Simulation summary

compound & symmetry & case & method & remark & surface energy σ [J m-2] \\
\hline
Al3PAsSb & P3m1 & (11-20) surface, 6.2 Å film & DFT (PBE) & - & 0.65 \\
Cd3ZnSe4 & P3m1 & (11-20) surface, 4.2 Å film & DFT (PBEsol) & - & 0.26 \\
scheelite-type NaO4I & #88 & (001) face, 11.7 Å slab & DFT (PBEsol) & - & 0.20 \\
anti-Ruddlesden–Popper Ca4As2O & - & (100) face, 9.0 Å slab & PET-MAD-S 1.6 (machine-learned potential) & - & 0.96 \\
B1 lead monosulfide & - & (001) face, 15.0 Å slab & SCAN & doubtful: it includes the strain energy of another functional's geometry & 0.26 \\
ZnS (zinc monosulfide) & #160 & (11-20) face, 3.8 Å slab & PET-MAD-S 1.6 (machine-learned potential) & - & 0.44 \\
ZrHf3CN & #38 & (010) face, 3.8 Å slab & DFT (PBE) & doubtful: it includes the strain energy of another functional's geometry & 2.21 \\
GaTi2 & #194 & (11-20) face, 9.0 Å slab & DFT (PBEsol) & - & 2.01 \\
BaPSe3 & #14 & (010) face, 12.2 Å slab & DFT (PBEsol) & doubtful: it includes the strain energy of another functional's geometry & 0.45 \\
LaYO3 (lanthanum yttriate) & #156 & (11-20) face, 5.7 Å slab & SevenNet-l3i5+D3(BJ) (machine-learned potential) & - & 1.43 \\
AlGa2P2As & #156 & (11-20) face, 5.9 Å slab & r2SCAN+D3(BJ)-ATM & doubtful: it includes the strain energy of another functional's geometry & 1.05 \\
Nb2Zr & #69 & (010) face, 4.9 Å slab & PW91 & doubtful: it includes the strain energy of another functional's geometry & 1.71 \\